* polar orthorhombic (Pca21) ZrO2 with Y on 6.25% of the cation sites, compensating vacancies on 1.56% of the O sites and uncompensated vacancies on 1.56% of the O sites, stress-free, one quasi-random Zr30Y2O62 cell, uniform polarization reversal with the polar and spacer layers swapping roles: DFT (r2SCAN) (remark: not checked against measurements) switching barrier 30.5 meV per formula unit, energy of the reversed state relative to the start, with the dopants left in place 7.2 meV per formula unit, spontaneous polarization (half the charge switched along c) 49.8 μC/cm²
* wurtzite Al0.67Sc0.33N co-doped with Be on 8.33% of cation sites and O on 8.33% of anion sites, unstressed, one Al28Sc16Be4N44O4 SQS, uniform polarity inversion across the flat-layer hexagonal state: DFT (PBEsol) (remark: not checked against measurements) switching barrier 58.4 meV per formula unit, energy of the reversed state relative to the start, with the dopants left in place 2.7 meV per formula unit, spontaneous polarization (half the charge switched along c) 100.8 μC/cm²
* polar orthorhombic (Pca21) Hf0.5Zr0.5O2 with La on 6.25% of the cation sites, Ti on 3.12% of the cation sites and compensating vacancies on 1.56% of the O sites, stress-free, one quasi-random Zr15Hf14La2TiO63 cell, lowest unconstrained path found for polarization reversal in 32 formula units: HSE06 on r2SCAN+rVV10 geometries (remark: not checked against measurements) switching barrier 16.5 meV per formula unit
* La-doped wurtzite Al0.67Sc0.33N with La on 12.5% of cation sites, stress-free, single Al26Sc16La6N48 special quasirandom structure, lowest-barrier path found without constraints for polarization reversal in 48 formula units: r2SCAN+rVV10 (remark: not checked against measurements) switching barrier 38.3 meV per formula unit